Computed values

| compound | space group | case | functional | remark | result |
|---|---|---|---|---|---|
| NiSi2 | Fm-3m | interstitial H, another low site, H next to 1 Ni, 1.57 Å from the nearest ideal Ni site | r2SCAN | - | net Bader charge of hydrogen -0.30 e; Bader atomic volume of hydrogen 3.9 Å3 |
| an O vacancy holding one H in amorphous In-Hf-Zn oxide (In:Hf:Zn = 3:1:2) | - | charge 0, with H bonded to Zn at 1.57 Å, In at 1.92 Å, and 2.30 Å from the nearest O | r2SCAN | a learned potential made the glass | q_Bader(H) -0.42 e |